Within r2SCAN meta-GGA, PdCuIn4 in I422, no. 97 is found to have a cell volume per atom of 19.9 Å³/atom.